Task: estimate the r2SCAN result for a MnFe₂Al₃(1 0 1) slab in P4/mmm (8.1 Å thick).
Answer: surface energy 1.87 J/m²

Task: estimate the HSE06 result for F_O (next to 1 Ta) in Ta₂VO₆ in C2/m (1 in every 24 substituted).
Answer: lattice constant a 9.971 Å, lattice constant b 3.748 Å, lattice constant c 6.835 Å, mean distance from the doped site to its nearest neighbour 2.060 Å and change in volume per atom 0.659 %

Task: estimate the MACE-MPA-0 (machine-learned potential) result for V_Zn× (site 1 of 4) in zinc(II) oxide in R3m (in the oxygen-rich limit, using a cell of 32 atoms).
Answer: formation energy 1.47 eV

Task: estimate the r2SCAN result for Pt substituting for Pd in TiPd2In in Fm-3m (1 in 16).
Answer: lattice constant a 6.404 Å, mean distance from the doped site to its 8 nearest neighbours 2.763 Å and change in volume per atom 0.112 %

Task: estimate the SCAN+rVV10 result for the (110) surface of TiMo3 in Fm-3m (6.6 Å film).
Answer: calculated band gap 0.00 eV

Q: What does vdW-DF2 give for the (001) surface of Au5Cu6Zn in Immm (11.8 Å film) (remark: doubtful)?
A: The density of states within about 0.2 eV of the Fermi level is 0.332 states/eV per atom.

Q: What does BLYP give for a neutral Ga-on-Ge antisite in CaRh3GaGe in P-6m2 (36-atom cell)?
A: The density of states within about 0.4 eV of the Fermi level is 0.478 states/eV per atom.

Task: estimate the optB88-vdW result for a Ti₄RhAg(1 1 0) slab in P4/mmm (6.4 Å thick).
Answer: work function 3.62 eV

Q: What does HSE06 give for Ti_Nb in Cs₅Nb₂S₄Cl₉ in Immm (1 in every 4 substituted)?
A: The calculated widest gap near the Fermi level is 1.659 eV, the calculated gap between filled and empty levels is 1.659 eV, the net spin moment of the cell is 1 μB and the largest spin moment on one atom is 0.447 μB.

Q: What does r2SCAN+SOC give for a Nb₅V(1 0 0) slab in C2/m (4.8 Å thick) (remark: doubtful: it includes the strain energy of another functional's geometry)?
A: The surface energy is 2.25 J/m².

Q: What does optB88-vdW give for YRh2NiB in P2/m?
A: The density of states within about 0.4 eV of the Fermi level is 0.154 states/eV per atom.

Task: estimate the r2SCAN result for CaAg₂S₂ in P3̄m1.
Answer: volume 20.7 Å³ per atom

Task: estimate the LDA result for Cd substituting for Al (next to 10 Al and 3 Co) in Co2Al5 in P63/mmc (1 in 20).
Answer: density of states within about 0.4 eV of the Fermi level 0.374 states/eV per atom

Q: What does r2SCAN+rVV10 give for a two-dimensional crystal of orthorhombic palladium disulfide (1L)?
A: The mean distance to the nearest neighbour is 2.165 Å, the height between the outermost atoms is 1.295 Å, the lattice constant a is 5.404 Å and the lattice constant b is 5.522 Å.

Q: What does HSE06 give for Fe_Ni in Ni₂Zn₃Ge in Fd3̄m (1 in every 8 substituted)?
A: The substitution energy is 1.15 eV.

Task: estimate the HSE06 result for V_Zr× (8-fold site) in Ni₂Zr₃Ge₄ in C2/m (27-atom cell, chemical potentials of the pure elements) (remark: doubtful: it includes the strain energy of another functional's geometry).
Answer: formation energy 2.79 eV